Simulation summary

When Cl substituting for one Ru atom at a depth of 4.2 Å in Al/Ru-terminated RuAl(110) is calculated with RPBE on rescaled rev-vdW-DF2 geometries (remark: the same calculation in rev-vdW-DF2 missed its lab check on pure metals), the substitution energy of Cl for Ru (Cl referenced to gas-phase HCl minus ½ H2, Ru to solid Ru) is 3.85 eV.

When an In atom (neighbours O at 2.11, 2.17, 2.19, 2.19, 2.22 and 2.23 Å; nearest metal Ga at 3.02 Å; 3.42 Å from the defect) at interstitial H (charge 0; as H on metal; nearest metals Ga at 1.9 Å, Zn at 2.6 Å, Ga at 2.7 Å, Ga at 2.8 Å and In at 2.9 Å) in amorphous In-Ga-Zn oxide (In:Ga:Zn = 2:1:1) is calculated with r²SCAN (remark: a learned potential made the glass; this form is never the stable one in HSE06), the local s spin magnetization inside the PAW sphere is -0.001 electrons, the p contribution to the atom's net spin in its projector augmented-wave (PAW) sphere is -0.001 electrons and the d-orbital spin population in the atom's PAW sphere is 0.000 electrons.

When an O atom (bonded to 1 In, 2 Ga and 1 Zn; 3.76 Å from the defect) at interstitial H (charge +1; as a hydroxyl; nearest metals In at 2.6 Å, In at 2.7 Å, Ga at 2.9 Å, In at 3.0 Å and Ga at 3.1 Å) in amorphous 3:1:2 indium-gallium-zinc oxide is calculated with r²SCAN (remark: not checked against measurements; a learned potential made the glass; without the cell's charged background, about 0.2 eV higher per unit of positive charge; with the core hole its sign may differ), the initial-state O 1s core-level binding energy shift relative to the O average in the defect-free film is 0.44 eV and the initial-state O 1s core-level shift (CLS) from the same atom's binding energy in the pristine structure is 0.04 eV.

We ran rev-vdW-DF2 on SiHF3_ads on rhodium (111) (remark: some starts fell apart, so it may be short-lived) and found that its intra-adsorbate F–Si bond length is 1.59 angstrom and its intra-adsorbate Si–H bond length is 1.47 angstrom.

When the etch step H2O2(g) → H2O (near the surface, with no covalent bond to it) + O (on a further Si and a further Si), with the surface's Si-Si parted (the first reaction of H2O2 near the Si-Ge back bond of (*Ge)2(*GeH)SiH; Ge in place of three of the site's Si neighbours) on H-terminated Si(100)-(2×1), one H per dimer atom (1.18 nm² supercell) is calculated with transition-state theory on HSE06-D3(BJ)//r²SCAN+rVV10 (remark: r2SCAN+rVV10 missed its lab check on barriers; another bond may react more easily), the log10 of the rate per empty site in s⁻¹ for gas-phase reactant at 1 Torr crossing the barrier at 25 °C is -12.8, the log10 of the rate per empty site in s⁻¹ for gas-phase reactant at 1 Torr crossing the barrier at 250 °C is -6.3, the log10 of the rate per empty site in s⁻¹ for gas-phase reactant at 1 Torr crossing the barrier at 600 °C is -2.7, the log10(k/s⁻¹) from the adsorbed state at 25 °C is -6.4, the log10(k/s⁻¹) from the adsorbed state at 250 °C is 1.5 and the log10(k/s⁻¹) from the adsorbed state at 600 °C is 5.8.

We ran LAK on r²SCAN geometries on an In atom (bonded to 6 O; to 5 O without the defect; 2.86 Å from the defect) at interstitial H (charge -1; as a hydroxyl; nearest metals Zn at 2.5 Å, Ga at 2.7 Å, Ga at 2.8 Å, Zn at 2.8 Å and In at 2.9 Å) in amorphous InGaZnO4 (cooled at 3 K/ps) (remark: such values missed their lab check, which had only other elements; a learned potential made the glass; metals trap two of the electrons, and in HSE06 such forms are almost never as stable as charge +1) and found that its ¹¹⁵In NQCC (C_Q) is 66 MHz.

We ran rev-vdW-DF2 on the Se adatom at the S surface of suspended single-layer Janus 2H-WSSe (remark: not checked against measurements) and found that its formation energy in the neutral charge state (μ_Se from bulk Se) is 1.32 eV.

When gaseous Ni(CO)3(thf)⁺ (doublet, cation of: tricarbonyl(tetrahydrofuran)nickel) is calculated with ωB97X-D3(BJ), the nickel–carbon distance (centre to ligand) is 1.962 angstrom, the nickel–oxygen distance (centre to ligand) is 1.999 angstrom, the minimum C-Ni-C angle is 100 °, the largest C–Ni–C bond angle is 121 °, the minimum bond angle θ(C–Ni–O) is 100 ° and the ∠(C–Ni–O)_max is 137 °.

We ran r²SCAN+rVV10 on the band of the O-H stretch of hydrogen-bonded OH bonded to two Hf (2 modes per cell) at the reacting site before the step O-H* + HfBr4 → O-HfBr3* + HBr on hydroxylated (-111)-oriented monoclinic HfO2 surface with 2.3 × 10¹⁴ terminal and 2.3 × 10¹⁴ bridging OH per cm² (1.3 nm² surface cell) (remark: such values missed their lab check in r2SCAN+rVV10; rough for a hydrogen-bonded group) and found that its Morse-corrected vibrational frequency is 2811 cm^-1.

When the gas-phase dissociative electron attachment e⁻ + WO(NH2)2 → WO(NH2) + NH2⁻ is calculated with CCSD(T)//ωB97X-D3(BJ) (remark: not checked against measurements; some of this molecule's thresholds have a large triples correction), the E_th (thermochemical, 0 K) is 3.90 eV.

When (Sc, Sb) co-doped rutile TiO2 with 4 Sc and 4 Sb on Ti sites in 8 formula units (lowest arrangement found, stress-free, space group Cmmm, the ideal rutile cell's axes a ≤ b) is calculated with GGA-PBEsol (remark: the same calculation in PBEsol on the r2SCAN+rVV10 structure missed its lab check), the optical dielectric constant along the a axis is 4.43, the ε_∞ along b is 4.43 and the electronic (ion-clamped) permittivity along c is 4.97.

We ran DD-RSH-CAM on an arsenic-on-oxygen substitution in cubic yttria (remark: an unsure finite-size correction; the host's gap may be too wide; this method missed its lab check) and found that its (5+/3+) transition level above the valence band is 3.13 eV and its (5+/3+) transition level below the conduction band is 3.95 eV.

When the initially bare GaAs(110) surface at HF coverage of 8.9 nm⁻² (1.35 nm² supercell) is calculated with rev-vdW-DF2//r²SCAN+rVV10 (remark: r2SCAN+rVV10 missed its lab check on level shifts), the change in the vacuum level from the unmodified surface, with potentials aligned deep in the slab is 1.05 eV.

We ran RPBE on the Σ39 (111) twist grain boundary in fcc Cu (remark: the same calculation in r2SCAN missed its lab check) and found that its grain boundary formation energy is 0.336 J/m^2.

When SiMe3(NHSiMe3) adsorbed on a free monolayer of h-BN (molecularly adsorbed at 0.74 per nm²) is calculated with r²SCAN+rVV10, the shortest nonbonded distance from H of the adsorbed species to B of the substrate surface is 2.73 angstrom.

When NH3(ads) → NH2(ads) + H(ads) on Ru(0001) at a CH2CHCHCH2 precoverage of 2.0 nm⁻² (supercell area of 1.02 nm²) is calculated with harmonic transition-state theory on RPBE//rev-vdW-DF2, the log10 k_f(200 °C) in s⁻¹ is 2.5, the log10 k_f(300 °C) in s⁻¹ is 4.3, the log10 k_f(400 °C) in s⁻¹ is 5.6 and the log10 of the reverse rate coefficient in s⁻¹ per surface site at 300 °C, for unit coverages of the reacting species is 2.0.